Computed values

With DFT-HSE06, we obtain for a Se-for-N substitution (Se_N) in beta-Si₃N₄ (3-coordinate N site, mean N–Si bond length 1.73 Å, spin-only moments 1 μB (charge +2) and 0 μB (charge +1), charge +1 in a higher-lying local minimum) (remark: such values missed their lab check) a reorganisation energy λ for q = +2, starting at the q = +1 equilibrium geometry of 0.70 eV, a HR factor, q = +2, starting at the q = +1 geometry of 11, a 1D effective phonon energy ħΩ, charge +2, +2/+1 CCD of 55 meV, a reorganisation energy λ for q = +1, starting at the q = +2 equilibrium geometry of 0.83 eV, a HR factor, q = +1, starting at the q = +2 geometry of 12 and a 1D effective phonon energy ħΩ, charge +1, +2/+1 CCD of 59 meV.
Calculations on the reaction Al(CH3CH(CH2)CH3)3Cl* → Al(CH3CH(CH2)CH3)2Cl* + CH3CH(CH2)CH3* on Al/Ni-terminated NiAl(110) with RPBE//rev-vdW-DF2 (remark: this method puts whole depositions too far uphill) yield a reaction energy relative to isolated adsorbed species, without coadsorbate interactions of -0.46 eV.